| Formula | Symmetry | Theory | Result |
|---|---|---|---|
| La₃Pd₆Ag₂ | Im-3m, no. 229 | r²SCAN | volume 21.3 Å³/atom |
| C₃H₂AgN₃O₃ | P2₁/c, no. 14 | r2SCAN+rVV10 | Pugh's ductility index (B/G) 3.29; longitudinal wave velocity 3.96 km/s; transverse elastic wave velocity vt 1.84 km/s; average sound speed v_avg 2.07 km/s; ΘD 283 K; minimum phonon thermal conductivity 0.89 W/m-K |
| Hf3Ti2Rh3 | Immm | r²SCAN | net magnetization 0.00 Bohr magnetons per atom |
| C₃H₅NO₃ | P2₁/c, no. 14 | HSE | theoretical band gap 6.31 eV |
| Nb-1212 (Sr₂GdCu₂NbO₈) | I4/mcm, no. 140 | r²SCAN | shortest Cu–O bond length 1.94 angstrom; shortest Nb–O bond length 1.95 angstrom; shortest Gd–O bond length 2.41 angstrom; shortest Sr–O bond length 2.72 angstrom |
| SrCuSn6 | P4/mmm | r²SCAN | ħω_p 4.97 eV; rms Fermi velocity ⟨v_F²⟩^(1/2) 8.12 ×10⁵ m/s; product of resistivity and mean free path 17.4 ×10⁻¹⁶ Ω m²; minimum plasma frequency 4.92 eV; largest principal plasma frequency 5.08 eV; ρ0λ along the best axis 15.9 ×10⁻¹⁶ Ω m² |
| Ba₂CaSn₂Sb₄ | C2/m, no. 12 | r2SCAN+rVV10 | shear modulus 12.3 GPa; modulus of elasticity 32.4 GPa; Poisson's ratio (μ) 0.32; crystallographic density Dx 5.67 g/cm³; K 28.0 GPa; universal anisotropy index A^U 1.4 |
| Ti₃FeCo₂ | P4/mmm, no. 123 | r²SCAN | volume 13.3 Å³/atom |